crystal; symmetry; theory; result
LiRuO₄; Cmcm; r²SCAN; "saturation magnetisation μ_0M_s 0.15 T; P(E_F) 100 %"
Rb₃(SeO₄)₂; C2; r²SCAN; saturation magnetisation μ_0M_s 0.049 T
C6H20CuNiO16; P-1; r2SCAN+U+rVV10; saturation magnetisation μ_0M_s 0.098 T
Tl₃AgU₂Te₆; C2/m; r2SCAN+rVV10; "saturation magnetisation μ_0M_s 0.12 T; P(E_F) 99 %"
Fe₂IrZn; P4/mmm; r²SCAN; "saturation magnetisation μ_0M_s 1.45 T; P(E_F) -30 %"
CuNb2S4; P3m1; r2SCAN+rVV10; "saturation magnetisation μ_0M_s 0.015 T; P(E_F) -14 %"
Co₂RuGa₄; I4/mmm; r²SCAN; "saturation magnetisation μ_0M_s 0.072 T; P(E_F) -9 %"
FeNi₄Cu₃; I4/mmm; r²SCAN; "saturation magnetisation μ_0M_s 0.67 T; P(E_F) -42 %"
Cu₆FeO₈; Fm3̄m; r2SCAN+U; "saturation magnetisation μ_0M_s 0.25 T; P(E_F) 7 %"
cesium sodium gadolinium chloride; Fm3̄m; r2SCAN+rVV10; saturation magnetisation μ_0M_s 0.27 T
K₃PoS₂; P6̄2m; r2SCAN+rVV10; "saturation magnetisation μ_0M_s 0.006 T; P(E_F) -63 %"
Ca5CoO6; C2/m; r2SCAN+U; saturation magnetisation μ_0M_s 0.22 T
RbMgNpTe3; Cmcm; r2SCAN+rVV10; saturation magnetisation μ_0M_s 0.21 T
Co₅FeS₈; F4̄3m; r²SCAN; saturation magnetisation μ_0M_s 0.055 T
Ti3MnPd12; P4/mmm; r²SCAN; "saturation magnetisation μ_0M_s 0.22 T; P(E_F) 2 %"
TlCoMnCl₆; P1; r2SCAN+U+rVV10; saturation magnetisation μ_0M_s 0.050 T
nickel arsenide sulfide; Pmn2₁; r²SCAN; "saturation magnetisation μ_0M_s 0.16 T; P(E_F) -30 %"
La₆GeS₄; Cmcm; r2SCAN+rVV10; "saturation magnetisation μ_0M_s 0.040 T; P(E_F) 8 %"
Sr2EuAmO6; P21/c; r²SCAN; saturation magnetisation μ_0M_s 0.76 T
CuMnO₃; P1̄; r2SCAN+U; saturation magnetisation μ_0M_s 0.48 T
Fr₄RbBr₄; I4/m; r2SCAN+rVV10; "saturation magnetisation μ_0M_s 0.020 T; P(E_F) 56 %"
SrRhF₆; R3̄; r²SCAN; saturation magnetisation μ_0M_s 0.11 T
C₁₂H₁₀CuN₄O₁₁; P1̄; r2SCAN+rVV10; saturation magnetisation μ_0M_s 0.030 T
Mg₂Mn₃O₈; R3̄m; r2SCAN+U; saturation magnetisation μ_0M_s 0.79 T